{"formula": "amorphous InGaZnO4", "case": "O atom (bonded to 1 In and 2 Zn; 1.63 Å from the defect) at interstitial H (charge -1; as a hydroxyl; nearest metals In at 2.4 Å, Zn at 2.5 Å, Ga at 2.6 Å, Zn at 2.9 Å and In at 3.0 Å)", "xc": "DFT (r2SCAN)", "remark": "such values missed their lab check; a learned potential made the glass; the structure isn't a minimum in HSE06; it may ionize in a larger cell; metals trap two of the electrons, and in HSE06 such forms are almost never as stable as charge +1; the sign means little, as η is near 1", "¹⁷O NMR quadrupolar coupling parameter C_Q [MHz]": -2.49, "EFG asymmetry parameter η": 0.94}